First-principles data

Calculations on the etch step (*Si)SiF3 → *SiF + SiF2(g) (SiF2 leaving; once the site has reacted with 2 F2) on F-terminated Si(110) (one F per surface Si atom) (periodic slab with a lateral area of 1.25 nm²) with HSE06-D3(BJ)//r²SCAN+rVV10 with a ωB97M-V cluster correction (remark: r2SCAN+rVV10 missed its lab check on barriers) yield an activation energy E_a of 1.52 eV.

Calculations on the reaction Ru(EtCp)(NC4H4) → Ru(EtCp)* + NC4H4* (Ru(EtCp)(NC4H4) = (ethylcyclopentadienyl)(pyrrolyl)ruthenium) on bare Ru(0001) (1.01 nm² cell) with RPBE//r²SCAN+rVV10 (remark: r2SCAN+rVV10 missed its lab check on barriers; a higher saddle may lie on the way; crowded by its periodic images; the adsorbed molecule has a nearly broken bond) yield an E_TS − E_IS, with the adsorbed state as initial state (IS) of 0.59 eV.

Calculations on the reaction Si2H6(g) → Si2H5* + H* (dissociative adsorption) at the two atoms of one dimer (bare Ge and bare Ge) on clean Ge(001)-(2×1) under −3.0% biaxial strain (2.41 nm² slab cell) with HSE06-D3(BJ)//r²SCAN+rVV10 (remark: r2SCAN+rVV10 missed its lab check on barriers) yield a surface reaction barrier from the adsorbed reactant, E_act of 0.63 eV, a ΔE‡ measured from the infinitely separated reactants of -0.14 eV, a reverse activation energy of 1.79 eV and an energetic span of the reaction path (largest rise from any state to a later one) of 0.63 eV.

With r²SCAN+rVV10, we obtain for the reaction N-H* + Ti(OiPr)4 → N-Ti(OiPr)3* + iPrOH (first ligand exchange) on β-Si3N4(0001) with 6.0 NH2 and 6.0 NH per nm² (1.50 nm² cell) (remark: this method missed its lab check on barriers) a surface reaction barrier from the adsorbed reactant, E_act of 0.77 eV, a ΔE‡ measured from the infinitely separated reactants of -0.30 eV, an E_a,rev (from adsorbed products) of 0.24 eV and an overall energy barrier including desorption (largest rise from any state to a later one) of 1.12 eV.

With rev-vdW-DF2//r²SCAN+rVV10, we obtain for the reaction SnH3* + H* → SnH2* + H2(g) (elimination from an adsorbed fragment; the group's H leaves with the other site's H) at the two atoms of one dimer (Ge-SnH3 and Ge-H) on otherwise hydrogen-covered, 2×1-reconstructed (001) surface of silicon (periodic cell with a 2.36 nm² cross section) (remark: not checked against measurements) an energy barrier of 1.41 eV.

Calculations on the reaction Ru(EtCp)2 → C14H17Ru* + H* (by C-H scission, on the surface's metal atoms; Ru(EtCp)2 = bis(ethylcyclopentadienyl)ruthenium) at a full inhibitor layer of butyltrihydroxysilane (bound by Si(nBu)(OH)3 → SiC4H11O3* + ½ H2; 5.6 per nm²) on pristine TiN(100) (lateral cell area: 1.78 nm²) with rev-vdW-DF2//r²SCAN+rVV10 (remark: not checked against measurements; a surface atom is drawn up, over an unknown barrier; from a constrained structure, not a true saddle; its electronic state is in doubt) yield an E_TS − E_IS, with the adsorbed state as initial state (IS) of 9.02 eV.

With optB88-vdW//r²SCAN+rVV10, we obtain for the reaction OH* + aniline → NHPh* + H2O on α-cristobalite SiO2(101) with 4.9 single silanols per nm² (1.63 nm² cell) (remark: r2SCAN+rVV10 missed its lab check on barriers) an E_TS − E_IS, with the adsorbed state as initial state (IS) of 1.70 eV and a transition-state level, with the zero of energy at the separated reactants of 0.76 eV.

With r²SCAN on r²SCAN+rVV10 geometries, we obtain for the reaction Si-Si + H2 → Si-H + H-Si of one molecule with one Si-Si bond in amorphous hydrogenated silicon with 10 at.% hydrogen content (simulated as H12Si108) (at one 2.43 Å bond picked for a low product, with the attacked Si bonded to 4 Si, and the leaving Si to 4 Si at angles of 62°, 91° and 119° to the bond) (remark: barely checked against measurements; a learned potential made the glass; probably about 0.2 eV too low, to judge by coupled cluster on molecules; the highest of 2 saddles; a higher saddle may lie on the way) an energy barrier relative to the most stable pre-reaction complex at the bond of 1.15 eV.

With optB88-vdW//r²SCAN+rVV10, we obtain for the reaction thiophene → C4H3S* + H* (by C-H scission) on bare Cu(111) (0.88 nm² cell) (remark: r2SCAN+rVV10 missed its lab check on barriers) an E_TS − E_IS, with the adsorbed state as initial state (IS) of 1.48 eV and a transition-state level, with the zero of energy at the separated reactants of 0.84 eV.

With rev-vdW-DF2//r²SCAN+rVV10, we obtain for the reaction O-H* + Si2H6 → O-SiH3* + SiH4 on amorphous Al2O3 surface bearing 7.2 OH groups per nm² (lateral cell area: 1.11 nm²) (remark: r2SCAN+rVV10 missed its lab check on barriers; includes a surface proton's move; one patch of a glass that a learned potential made; other bonds change too; the slab has a lower form) an E_TS − E_IS, with the adsorbed state as initial state (IS) of 1.00 eV.

With r²SCAN+rVV10, we obtain for the reaction O-H* + hexyne → O-(hexyne·H)* (hexyne = 3-hexyne) on m-ZrO2(-111) hydroxylated with 4.5 bridging OH nm⁻² (lateral cell area: 1.33 nm²) (remark: this method missed its lab check on barriers; a lower path may exist) an E_TS − E_IS, with the adsorbed state as initial state (IS) of 1.13 eV and a transition-state level, with the zero of energy at the separated reactants of 0.32 eV.

With rev-vdW-DF2//r²SCAN+rVV10, we obtain for the reaction SiH2Cl2(g) → SiH2Cl* + Cl* (dissociative adsorption) at the two atoms of one dimer (bare Si and bare Si) on H-terminated Si(001)-(2×1) apart from the reaction site, with one subsurface Sn atom directly below the reaction site (2.36 nm² slab cell) (remark: r2SCAN+rVV10 missed its lab check on barriers) a surface reaction barrier from the adsorbed reactant, E_act of 0.10 eV, a ΔE‡ measured from the infinitely separated reactants of -0.30 eV, a reverse activation energy of 1.87 eV and an energetic span of the reaction path (largest rise from any state to a later one) of 0.10 eV.